First-principles data

Compound & Symmetry & System & Method & Remark & Result \\
\hline
stannite CdCu$_{2}$GeTe$_{4}$ & - & Cr substitutional on Cu, 1 out of 8 & PBEsol & doubtful: the moment doesn't fit the electron count, so bands are partly filled on this k-mesh & net magnetic moment of the simulation cell (spin only) 4.63 μB; maximum site-projected spin moment 3.703 μB \\
β-CuCNS & P6$_{3}$mc & B substitutional on Cu, 1 out of 8 & HSE06 & doubtful: it includes the strain energy of another functional's geometry & energy of substitution 4.7 eV \\
MoCo$_{5}$Si$_{4}$ & P4/mmm & - & PBEsol+DMFT & - & largest screened d-shell local moment in the paramagnetic phase 0.254 μB; largest instantaneous d-shell moment m$_{inst}$ 1.762 μB; quasiparticle mass enhancement 1.448 \\
Ga$_{5}$NP$_{4}$ & I$\bar{4}$ & - & GFN1-xTB (tight binding) & - & bulk modulus B 71 GPa \\